## C, 2D form, uniaxial strain of -2% in the sheet plane, transverse to the shortest primitive vector
GGA-PBEsol results
nearest-neighbor distance averaged over all atoms: 1.397 Å
height difference Δz between the highest and lowest atoms: 0.000 Å
shortest C nearest-neighbour distance: 1.397 Å
maximum first-shell bond length around carbon: 1.413 Å
in-plane strain perpendicular to the loading direction: 0.400 %

## Ti2Cl3I3 (space group Pm), +2.25% uniaxial strain along [010], other dimensions held
PBE+D3(BJ) results
nearest-neighbor distance averaged over all atoms: 2.543 Å
shortest I nearest-neighbour distance: 2.742 Å
maximum first-shell bond length around iodine: 2.819 Å

## NaMnSb (space group #129), uniaxial [110] strain of +2%, laterally clamped
GGA-PBEsol results
nearest-neighbor distance averaged over all atoms: 2.864 Å
shortest Sb nearest-neighbour distance: 2.696 Å
maximum first-shell bond length around antimony: 2.696 Å

## ordered Sn0.5Si0.5O2 (space group #31), +1.5% (100) biaxial strain, out-of-plane dimension fixed
GGA-PBEsol results
nearest-neighbor distance averaged over all atoms: 1.879 Å
shortest Sn nearest-neighbour distance: 2.012 Å
maximum first-shell bond length around tin: 2.128 Å